Simulation summary

Within optB88-vdW//r²SCAN+rVV10, methylsilane adsorbed on Ge(100)-(2×1) with H-Ge-Ge-H surface dimers (one H per dimer atom) (1.28 nm² cell) (remark: not checked against measurements) is found to have a molecular E_ads, negative for exothermic adsorption of -0.32 eV. The reaction O-H* + Si2H6 → O-SiH2(SiH3)* + H2 on methylated a-SiO2 representing SiOCH, with surface densities of 2.8 nm⁻² for Si-CH3 and 1.4 nm⁻² for OH (1.45 nm² cell, gas at 10 Pa) was studied in transition-state theory on rev-vdW-DF2//r²SCAN+rVV10 (remark: this method missed its lab check on sticking probabilities; one patch of a glass that a learned potential made; the slab may have a lower form), where its Arrhenius activation energy of the reaction from the adsorbed state at 250 °C equals 1.49 eV, its log10[k(250 °C)/s⁻¹] for the adsorbed precursor state reacting equals -2.9, its log10 kr (reverse reaction, kr in s⁻¹) at 250 °C equals -11.1 and its log10 of the reactive uptake coefficient at 250 °C equals -15.2. Al-doped anatase TiO2 with 2 Al substituting for Ti and 1 oxygen vacancy per 16 formula units (lowest arrangement found, stress-free, space group P2/m, the ideal anatase cell's axes a ≤ b, single domain at 0 K and fixed strain) was studied in DFT-PBEsol (remark: the same calculation in r2SCAN+rVV10 missed its lab check), where its mean zero-frequency dielectric permittivity ε(0) equals 39.4, its a-axis static dielectric constant equals 38.0, its b-axis static k value equals 56.8 and its static dielectric tensor component εcc equals 23.4. Within LAK on r²SCAN geometries, the 96 O atoms in reduced-density amorphous InGaZnO4 (ρ = 4.75 g cm⁻³) (defect-free, quenched sample 1) (remark: such values missed their lab check; a learned potential made the glass) is found to have an average absolute nuclear quadrupole coupling constant C_Q of ¹⁷O across all sites of 3.96 MHz, a magnitude of the ¹⁷O quadrupole coupling constant C_Q averaged over the 71 atoms with 3 metal nearest neighbors of 4.41 MHz and a magnitude of the ¹⁷O quadrupole coupling constant C_Q averaged over the 25 atoms with 4 metal nearest neighbors of 2.67 MHz.